First-principles data

Arsenic at the zinc position (As$_{Zn}$) (site 1 of 8) in trigonal ZnS in P3m1 (on 1 of 24 sublattice sites) was studied in DFT-r2SCAN, where its unit-cell edge length a equals 3.815 Å, its c equals 25.18 Å, its average distance from the impurity site to the 4 nearest atoms equals 2.577 Å and its per-atom volume change ΔV/V$_{0}$ equals 1.348 %.
Within DFT-HSE06, tetragonal Ir$_{2}$Zn$_{2}$B(100) surface in P4/mbm (5.7 Å slab) (remark: doubtful: it includes the strain energy of another functional's geometry) is found to have a surface energy γ of 2.34 J/m2.
triclinic AsTeS$_{2}$ in P1 was studied in DFT-PBEsol, where its unit-cell edge length a equals 4.686 Å, its b-axis length equals 5.923 Å and its c equals 8.545 Å.
Iodine at the selenium position (I$_{Se}$) in a sheet of VSe$_{2}$ (4.17% I substitution) was studied in DFT-r2SCAN, where its total magnetic moment per cell equals 13 μ_B and its maximum atom-resolved spin moment equals 1.359 μ_B.
A neutral native copper interstitial (Cu$_{i}$) in rhombohedral Mg$_{4}$NiCu$_{2}$ in R$\bar{3}$m (28-atom host supercell) was studied in DFT-PBEsol, where its electronic DOS in a window of about ±0.4 eV centered on the Fermi energy equals 0.380 states/eV per atom.
trigonal RuRh in P$\bar{3}$m1 was studied in vdW-DF2 (remark: doubtful: it includes the strain energy of another functional's geometry), where its formation energy per atom equals 0.12 eV atom⁻¹.
Neutral hydrogen at an interstitial site (H$_{i}$) in trigonal BaAlP$_{2}$O$_{8}$ in P$\bar{3}$m1 (36-atom host supercell) was studied in DFT-PBEsol, where its electronic DOS in a window of about ±0.4 eV centered on the Fermi energy equals 0.415 states/eV per atom.
Bismuth at the scandium position (Bi$_{Sc}$) in orthorhombic MgScInS$_{4}$ in Imma (on 1 of 4 sublattice sites) was studied in HISS, where its calculated largest spacing between adjacent energy levels near the Fermi level equals 1.518 eV and its calculated HOMO-LUMO energy gap ΔE$_{HL}$ equals 1.518 eV.
A neutral B vacancy in V5B2C in I4/mcm (32-atom cell) was studied in DFT-r2SCAN, where its avg. 1NN radial relaxation around the defect (+ outward, − inward) equals 0.030 Å and its maximum displacement of a host atom from its unrelaxed position equals 0.131 Å.
Within OFR2, orthorhombic TiCoP(001) surface in Pnma (13.5 Å slab) is found to have an E$_{vac}$ − E$_{F}$ of 3.66 eV.
Magnesium at the gallium position (Mg$_{Ga}$) in tetragonal InGa$_{2}$As$_{2}$Sb in I$\bar{4}$m2 (on 1 of 10 sublattice sites) was studied in DFT-PBEsol (remark: doubtful), where its total magnetic moment per cell equals 0.213 μ_B and its maximum atom-resolved spin moment equals 0.025 μ_B.
Ba2ZnTe2F2 in P-4m2 was studied in DFT-HSE06, where its calculated largest spacing between adjacent energy levels near the Fermi level equals 2.383 eV and its calculated HOMO-LUMO energy gap ΔE$_{HL}$ equals 2.383 eV.
Within DFT-r2SCAN, Mn substituting for Hg in stannite Cu2HgSiTe4 in I-42m (1 in 4) is found to have a unit-cell edge length a of 6.136 Å, a c of 11.82 Å, an average distance from the impurity site to the 4 nearest atoms of 2.762 Å and a per-atom volume change ΔV/V$_{0}$ of -0.678 %.
Within DFT-r2SCAN, neutral antisite indium on the strontium sublattice (In$_{Sr}$) (13-fold site) in monoclinic Sr$_{6}$AgIn in C2/m (32-atom host supercell) is found to have an avg. 1NN radial relaxation around the defect (+ outward, − inward) of -0.107 Å and a maximum displacement of a host atom from its unrelaxed position of 0.487 Å.
Within MS-B86bl, monoclinic Y$_{8}$CoAg$_{2}$ in C2/m is found to have an average volume per atom of 27.1 A^3/atom.
A freestanding sheet of hexagonal WTe$_{2}$ in P$\bar{6}$m2 (3L) was studied in HISS+SOC, where its calculated minimum vertical band gap equals 1.036 eV.